Computed values

Q: What does PBE+D2 give for Si5Ge3 (No. 215) (external pressure of 2 GPa)?
A: The calculated band gap is 0.41 eV.

Q: What does PBEsol give for strontium aluminum tantalate (No. 123) (under biaxial strain of -2% in the (001) plane)?
A: The calculated band gap is 1.02 eV.

Q: What does PBEsol give for hafnium titanate (No. 115) (in the HfZrO4 lattice)?
A: The calculated band gap is 2.05 eV.
In the lab, HfTiO4 (orthorhombic, Pbcn) shows an optical gap of 3.42 eV (nanostructure, nanocrystalline sputtered film, allowed indirect transition, optical transmission).

Task: estimate the HSE06 result for Cs3YBr6 (Fm-3m).
Answer: calculated band gap 5.14 eV

Q: What does PBEsol give for ZrSiN2 (No. 123)?
A: The calculated band gap is 0.00 eV.

Task: estimate the HSE06@PBE result for sodium iodide (No. 225).
Answer: calculated band gap 4.46 eV
In the lab, it shows a band gap of 5.8 eV.

Task: estimate the LDA result for indium(III) fluoride (No. 225) (in the BiF3 lattice).
Answer: calculated band gap 0.00 eV
Experiment gives unstrained InF3 (R-3c) a band gap of 8.2 eV.

Task: estimate the PBEsol result for NbTaAl2O8 (No. 8) (uniaxially strained by +1% along [100]).
Answer: calculated band gap 3.04 eV